First-principles data

## Mo/Si-terminated tetragonal MoSi$_{2}$(110) with one Si atom 2.3 Å below the surface replaced by P
BEEF-vdW on rescaled rev-vdW-DF2 geometries results
remark: the same calculation in rev-vdW-DF2 missed its lab check on pure metals
substitutional incorporation energy (P source: gaseous PH$_{3}$ minus 3/2 H$_{2}$, Si sink: crystalline Si): -0.08 eV
energy change on moving the impurity to this site from an equivalent site 4.5 Å below the surface: -0.10 eV

## the second transition state in the aqueous cleavage of the Si-O bond of Si(OSiH3)2(OH)-OSiH3 (a cluster model of SiO2) by water, 3 further explicit waters, in pure water, associative path; at this point: H transfer
B3LYP-D4/C-PCM results
Si–O(leaving group) distance: 1.758 angstrom
magnitude of the imaginary wavenumber: 412 1/cm

## the reaction (CH3)2NNH2* → N(CH3)2* + NH2* on N/Ti-terminated TiN(100)
r2SCAN+rVV10//rev-vdW-DF2 results
remark: the same calculation in rev-vdW-DF2 missed its lab check
E$_{TS}$ − E$_{IS}$, with the adsorbed reactant as initial state: 0.46 eV
apparent activation barrier, referenced to the gas-phase reactant: -0.84 eV

## amorphous Ta$_{2}$O$_{5}$ surface with an OH density of 4.7 nm⁻², reaction Mo(PhEt)2 → Mo(PhEt)* + PhEt (Mo(PhEt)2 = bis(ethylbenzene)molybdenum), 1.27 nm² cell
HSE06-D3(BJ)//r2SCAN+rVV10 results
remark: r2SCAN+rVV10 missed its lab check on barriers; a lower path may exist; crowded by its periodic images; from a constrained structure, not a true saddle; one patch of a glass that a learned potential made; the slab has a lower form
surface reaction barrier starting from the adsorbed state: 2.87 eV

## Si(100)-(2×1) with every dimer capped by one OH and one H, the OH groups aligned on one side of the row, surface O atom (bonded to H and Si, and to Al of the adsorbate; donating an H bond to O; level with the adsorbate-free surface's top heavy atom) beside intact adsorbed AlMe2(OiPr), coverage 0.85 per nm²
PBEsol ΔSCF on r2SCAN+rVV10 geometries results
remark: its lab check passed, but had no case like this
O 1s binding energy (referenced to the vacuum level of the adsorbate-free surface, calibrated to one measured line): 537.44 eV

## wz-GaN:Sr,Ti with 8.33% Sr and 8.33% Ti as percentages of all cation sites, stress-free, one quasi-random Ga40Sr4Ti4N48 cell
DFT (PBEsol) results
remark: not checked against measurements
k$_{t}$^2: 1.9 %

## Gd-doped wurtzite GaN with Gd on 4.17% of cation sites, stress-free, one quasi-random Ga46Gd2N48 cell
DFT (r2SCAN) results
remark: not checked against measurements
piezoelectrically stiffened longitudinal sound velocity along the c axis: 7.72 km s⁻¹

## AlH$_{3}$Cl on the Al-terminated (110) surface of Al$_{3}$Ta
rev-vdW-DF2 results
net atoms-in-molecules (AIM) charge of the adsorbate: -1.49 e
change in work function due to adsorption of one adsorbate per 1.4 nm²: 0.33 eV
ω$_{max}$ of the adsorbate (harmonic): 1306 1/cm